amorphous indium-gallium oxide (3:1 In:Ga), In atom (bonded to 5 O; to 6 O without the defect; 2.36 Å from the defect) at an O vacancy holding one H (charge +1; as H on metal; the missing O was bonded to 4 In; nearest metals In at 2.2 Å, In at 2.3 Å, In at 2.3 Å, In at 2.4 Å and In at 3.6 Å) by r²SCAN (remark: such values missed their lab check, which had only other elements; a learned potential made the glass) → quadrupole coupling C_Q of ¹¹⁵In -245 MHz, field-gradient asymmetry η 0.61
amorphous In-Ga oxide (In:Ga = 2:1), In atom (bonded to 5 O; to 6 O without the defect; 2.54 Å from the defect) at interstitial H (charge +1; as a hydroxyl; nearest metals In at 2.5 Å, Ga at 2.6 Å, In at 2.6 Å, Ga at 2.8 Å and In at 2.8 Å) by r²SCAN (remark: such values missed their lab check, which had only other elements; a learned potential made the glass) → quadrupole coupling C_Q of ¹¹⁵In -200 MHz, field-gradient asymmetry η 0.49
amorphous indium-zinc oxide (2:1 In:Zn), In atom (bonded to 5 O at 2.09 to 2.25 Å), pristine structure from quench run 8 by HSE06 on r²SCAN geometries (remark: such values missed their lab check, which had only other elements; a learned potential made the glass; the sign means little, as η is near 1) → quadrupole coupling C_Q of ¹¹⁵In -232 MHz
amorphous indium-gallium oxide (1:1 In:Ga), In atom (bonded to 6 O at 2.04 to 2.59 Å), pristine structure from quench run 5 by HSE06 on r²SCAN geometries (remark: such values missed their lab check, which had only other elements; a learned potential made the glass; the sign means little, as η is near 1) → quadrupole coupling C_Q of ¹¹⁵In -322 MHz